Computed values

Crystal  Space group  Case  Theory  Remark  Result
tetragonal TaMo3 intermetallic  #123  (111) surface  r2SCAN  -  work function 4.10 eV
orthorhombic Be5Ge2N6  #21  -  r²SCAN with the gap of HSE06, with independent particles  -  largest principal value of the long-wavelength refractive index n_∞ 2.13; E_0 (Wemple-DiDomenico model) 10.2 eV
Sc2SiBSe  P-6m2  -  r2SCAN  -  density ρ 4.35 g cm⁻³; energy above the lowest-energy combination of other phases 85 meV atom⁻¹; atomisation energy per atom 5.42 eV atom⁻¹; DOS at the Fermi level 0.30 per eV per atom
orthorhombic Na2PdTeSe  #44  -  vdW-DF-cx  -  enthalpy of formation -0.70 eV atom⁻¹
cubic Al4Sb3As  #215  (310) surface  r²SCAN+rVV10  -  surface energy γ 0.91 J/m²
Li5CoN4  P4/m  -  r2SCAN  -  atomic volume 7.7 Å^3/atom
monoclinic cobalt beryllium silicide Co3BeSi4  #12  -  isotropic Eliashberg theory in PBEsol  -  superconducting T_c within the isotropic approximation to Eliashberg theory 1.2 K
orthorhombic CaGeN2  #29  -  HSE06  -  calculated smallest valence-to-conduction band separation at the same k-point 3.81 eV; calculated electronic band gap E_g with SOC included 3.80 eV
PtSbAs  P213  -  r2SCAN  -  atomic volume 20.4 Å^3/atom
orthorhombic InPb4Bi intermetallic  #38  (100) surface  r2SCAN  -  work function 3.90 eV
monoclinic platinum vanadium oxide Pt2VO6  #12  temperature: 300, grain: 50  r²SCAN+U  without scattering by spins  largest principal value of the r2SCAN+U BTE lattice thermal conductivity tensor at 300 K 11.07 W/m·K; average κ_L at 300 K without isotope scattering (r2SCAN+U, phonon BTE) 8.38 W/m·K; BTE-calculated LTC along the a axis at 300 K using r2SCAN+U 9.20 W/m·K; lattice thermal conductivity along the b axis at 300 K (BTE, r2SCAN+U) 11.07 W/m·K; phonon thermal conductivity in the c direction at 300 K from the BTE with r2SCAN+U force constants 4.83 W/m·K
rhombohedral InO(NO3)  #148  carriers: electrons  HSE06  -  minimum eigenvalue of the electron effective mass tensor at the HSE06 level 0.42 m_e; largest principal electron effective mass (HSE06) 1.10 m_e; HSE06 electron DOS mass 0.75 m_e; assured electron density-of-states effective mass (HSE06) 0.75 m_e; N_v*K* (electrons, HSE06) 1.1; assured Fermi surface complexity factor for electrons from HSE06 1.1
tetragonal Bi12GeO20  #82  (130) surface  r2SCAN  -  surface energy γ 0.40 J/m²
orthorhombic perovskite strontium zirconium oxide  #62  (101) surface  r2SCAN  -  surface energy γ 1.26 J/m²
tetragonal yttrium bismuth telluride Y2Bi3Te  #129  (001) surface  r²SCAN+rVV10  -  work function 5.13 eV
zero-dimensional perovskite Cs4SnBr6  -  start: r²SCAN  G₀W₀@r²SCAN  -  minimum direct G0W0 band gap (r2SCAN starting point) 5.56 eV; ΔE_g (direct minus fundamental, G0W0 from r²SCAN) 0.03 eV
tetragonal lithium palladium arsenide Li5Pd2As  #123  -  r2SCAN  -  magnetization M 0.00 μ_B/atom
rhombohedral W4Te2Se3S3  #160  carriers: holes  PBEsol, with HSE06's band energies  -  hole mobility along the highest-mobility axis (full matrix elements) 230 cm²/(V s); hole mobility perpendicular to the c axis in a tetragonal, trigonal or hexagonal crystal 230 cm²/(V s); product of the hole mobility and the 3/2 power of the relative DOS effective mass 160 cm²/(V s); momentum relaxation time τ_m for holes 97 fs; p-type Seebeck coefficient magnitude predicted by that model for 10¹⁸ carriers/cm³ 440 μV/K; hole density-of-states effective mass (HSE06 bands) 0.85 m_e
orthorhombic lithium nickel hydride Li2Ni2H3  #65  -  a learned potential, on a structure that the potential relaxed and DFT didn't  -  MLIP-relaxed volume (no DFT relaxation) 7.15 Å^3/atom; ΔE_f with both energy and relaxation from an ML potential instead of DFT -0.190 eV atom⁻¹; MLIP energy above competing phases (MLIP-relaxed structure, no DFT relaxation) 100 meV atom⁻¹
triclinic copper nickel oxide CuNi4O5  #2  -  r²SCAN+U  -  density ρ 6.82 g cm⁻³
Ge3Te2Se  P3m1  temperature: 900, bands: hse06, carriers: electrons, doping: 19  perturbation theory (r²SCAN)  -  electronic dielectric constant supplied to AMSET 32.9
orthorhombic dilithium oxide (Li2O)  #62  (001) surface  r2SCAN  -  surface energy γ 0.71 J/m²
Rh4Zn2Ga3  I4/mmm  (001) surface  r2SCAN  -  surface energy γ 0.96 J/m²
tetragonal NiSc4N4H  #139  -  r2SCAN  -  atomic volume 10.6 Å^3/atom